{"compound": "B5PAsSb3", "space_group": "R3m, rhombohedral", "system": "(10-10) biaxial strain, ε = -1.5%", "method": "DFT-PBEsol", "E_strain [meV per atom]": 6.698, "average of the two in-plane principal stresses (tension taken as positive) [GPa]": -4.672}
{"compound": "cinnabar-phase CdTe", "system": "-0.5% [1-100] uniaxial strain", "method": "DFT (LDA)", "E_strain [meV per atom]": -4.947, "longitudinal stress in uniaxial tension (+) or compression (−) [GPa]": -0.182}
{"compound": "CsPbTlCl6", "space_group": "P312", "system": "+2% biaxial strain in the (11-20) plane, other dimensions held", "method": "r2SCAN+SOC", "E_strain [meV per atom]": 2.298, "average of the two in-plane principal stresses (tension taken as positive) [GPa]": 0.462}
{"compound": "B2 TiRu", "space_group": "Pm-3m", "system": "-3% uniaxial strain along [111]", "method": "SevenNet-l3i5 (machine-learned potential)", "E_strain [meV per atom]": 7.045, "longitudinal stress in uniaxial tension (+) or compression (−) [GPa]": -5.192}
{"compound": "InAl2P2As", "space_group": "P3m1", "system": "+1.5% biaxial strain in the (10-10) plane", "method": "GFN1-xTB (tight binding)", "E_strain [meV per atom]": 3.646, "average of the two in-plane principal stresses (tension taken as positive) [GPa]": 1.684}
{"compound": "moncheite (PtTe2)", "system": "-0.5% [11-20] uniaxial strain", "method": "PET-OMat-S (machine-learned potential)", "E_strain [meV per atom]": 0.176, "longitudinal stress in uniaxial tension (+) or compression (−) [GPa]": -0.462}
{"compound": "KCuCl2", "space_group": "I-42d, tetragonal", "system": "(001) biaxial strain, ε = -1.5%", "method": "r2SCAN+D4", "E_strain [meV per atom]": 2.053, "average of the two in-plane principal stresses (tension taken as positive) [GPa]": -0.928}
{"compound": "Pd9InSb2", "space_group": "P-3m1, trigonal", "system": "+4.5% shear deformation between [0001] and [1-100]", "method": "SevenNet-0 (machine-learned potential)", "E_strain [meV per atom]": 2.848, "shear stress [GPa]": 1.172}
{"compound": "MgO", "space_group": "P42/mnm, tetragonal", "system": "-1.5% [110] uniaxial strain", "method": "PET-OMAD-S (machine-learned potential)", "E_strain [meV per atom]": 1.087, "longitudinal stress in uniaxial tension (+) or compression (−) [GPa]": -1.805}
{"compound": "Ga5N3As2", "space_group": "R3m, rhombohedral", "system": "(10-10) biaxial strain, ε = +2%", "method": "CHGNet 0.3.0 (machine-learned potential)", "E_strain [meV per atom]": 3.086, "average of the two in-plane principal stresses (tension taken as positive) [GPa]": 1.297}
{"compound": "K2ScSbTe3S", "space_group": "Pm, monoclinic", "system": "+2.4% [001] uniaxial strain", "method": "DFT-PBEsol", "E_strain [meV per atom]": 2.215, "longitudinal stress in uniaxial tension (+) or compression (−) [GPa]": 0.949}
{"compound": "NaZn2GaO4", "space_group": "I-42m, tetragonal", "system": "+2% biaxial strain parallel to (110), zero out-of-plane strain", "method": "DFT (LDA)", "E_strain [meV per atom]": 7.804, "average of the two in-plane principal stresses (tension taken as positive) [GPa]": 5.105}
{"compound": "ordered In1.5Al0.5O3", "space_group": "P-6m2, hexagonal", "system": "-0.8% [11-20] uniaxial strain", "method": "DFT-r2SCAN", "E_strain [meV per atom]": 0.408, "longitudinal stress in uniaxial tension (+) or compression (−) [GPa]": -1.253}
{"compound": "In2Te", "space_group": "C2/m, monoclinic", "system": "-4.5% biaxial strain parallel to (001), zero out-of-plane strain", "method": "DFT-HSE06", "remark": "doubtful", "E_strain [meV per atom]": 37.82, "average of the two in-plane principal stresses (tension taken as positive) [GPa]": -4.083}
{"compound": "beta-cristobalite-type GeO2", "space_group": "I-42d", "system": "+2.4% uniaxial strain along [001], other dimensions held", "method": "PET-MAD-S 1.6+D3(BJ) (machine-learned potential)", "E_strain [meV per atom]": 1.623, "longitudinal stress in uniaxial tension (+) or compression (−) [GPa]": 1.407}
{"compound": "ordered ZnS0.5Se0.5", "space_group": "I-42d, tetragonal", "system": "(110) biaxial strain, ε = +1%", "method": "MACE-MPA-0 (machine-learned potential)", "E_strain [meV per atom]": 1.641, "average of the two in-plane principal stresses (tension taken as positive) [GPa]": 1.189}
{"compound": "tetragonal zircon BiVO4", "space_group": "I41/amd, tetragonal", "system": "+1.6% biaxial strain parallel to (001), zero out-of-plane strain", "method": "DFT-r2SCAN", "E_strain [meV per atom]": 5.388, "average of the two in-plane principal stresses (tension taken as positive) [GPa]": 3.562}
{"compound": "BaPbLu4O8", "space_group": "Amm2", "system": "+3% biaxial strain in the (001) plane", "method": "CHGNet 0.3.0 (machine-learned potential)", "E_strain [meV per atom]": 13.41, "average of the two in-plane principal stresses (tension taken as positive) [GPa]": 4.597}
{"compound": "LaHg3Al", "space_group": "I4mm, tetragonal", "system": "(001) biaxial strain, ε = +1%", "method": "SevenNet-l3i5 (machine-learned potential)", "E_strain [meV per atom]": 0.652, "average of the two in-plane principal stresses (tension taken as positive) [GPa]": 0.407}
{"compound": "Zn5S2SeTe2", "space_group": "R3m", "system": "+1.5% uniaxial strain along [1-100], other dimensions held", "method": "MACE-MPA-0+D3(BJ) (machine-learned potential)", "E_strain [meV per atom]": 1.378, "longitudinal stress in uniaxial tension (+) or compression (−) [GPa]": 1.234}
{"compound": "K2Li4BiSb", "space_group": "Pmm2, orthorhombic", "system": "-1.5% [001] uniaxial strain", "method": "DFT-r2SCAN", "E_strain [meV per atom]": 0.251, "longitudinal stress in uniaxial tension (+) or compression (−) [GPa]": -0.194}
{"compound": "AcSBr", "space_group": "P4/nmm", "system": "+2.4% uniaxial strain along [001]", "method": "vdW-DF2", "E_strain [meV per atom]": 3.906, "longitudinal stress in uniaxial tension (+) or compression (−) [GPa]": 1.574}
{"compound": "ordered Al2S2Te0.5Se0.5", "space_group": "Cm, monoclinic", "system": "(100) biaxial strain, ε = -3%", "method": "rVV10", "E_strain [meV per atom]": 18.63, "average of the two in-plane principal stresses (tension taken as positive) [GPa]": -4.344}
{"compound": "Al3P2As", "space_group": "I-4m2, tetragonal", "system": "(001) biaxial strain, ε = +3%", "method": "r2SCAN+D4", "E_strain [meV per atom]": 14.82, "average of the two in-plane principal stresses (tension taken as positive) [GPa]": 3.672}
{"compound": "InGaAl3N5", "space_group": "R3m", "system": "+3% biaxial strain in the (0001) plane, other dimensions held", "method": "DFT-PBEsol", "E_strain [meV per atom]": 26.64, "average of the two in-plane principal stresses (tension taken as positive) [GPa]": 11.68}
{"compound": "SrHfO3", "space_group": "Cmcm", "system": "-2% biaxial strain in the (001) plane", "method": "PET-MAD-S 1.6+D3(BJ) (machine-learned potential)", "E_strain [meV per atom]": 9.822, "average of the two in-plane principal stresses (tension taken as positive) [GPa]": -5.825}
{"compound": "InAuI2", "space_group": "C2/m, monoclinic", "system": "+0.5% [100] uniaxial strain", "method": "MACE-MPA-0 (machine-learned potential)", "E_strain [meV per atom]": 0.011, "longitudinal stress in uniaxial tension (+) or compression (−) [GPa]": 0.017}
{"compound": "gamma-Si3N4", "space_group": "Fd-3m, cubic", "system": "+2.4% [001] uniaxial strain", "method": "DFT (LDA)", "E_strain [meV per atom]": 6.200, "longitudinal stress in uniaxial tension (+) or compression (−) [GPa]": 10.54}
{"compound": "Ta4Au", "space_group": "I4/m, tetragonal", "system": "(110) biaxial strain, ε = +2%", "method": "EAM (force field)", "E_strain [meV per atom]": 9.055, "average of the two in-plane principal stresses (tension taken as positive) [GPa]": 3.928}
{"compound": "CdAs2", "space_group": "I4122", "system": "+1.6% uniaxial strain along [001], other dimensions held", "method": "DFT (LDA)", "E_strain [meV per atom]": 1.641, "longitudinal stress in uniaxial tension (+) or compression (−) [GPa]": 1.528}
{"compound": "ZrSSe", "space_group": "P21/m, monoclinic", "system": "(100) biaxial strain, ε = +1.5%", "method": "rVV10", "E_strain [meV per atom]": 4.561, "average of the two in-plane principal stresses (tension taken as positive) [GPa]": 1.929}
{"compound": "InB4NAs4", "space_group": "R3m, rhombohedral", "system": "(10-10) biaxial strain, ε = +1.2%", "method": "vdW-DF2", "E_strain [meV per atom]": 3.328, "average of the two in-plane principal stresses (tension taken as positive) [GPa]": 2.896}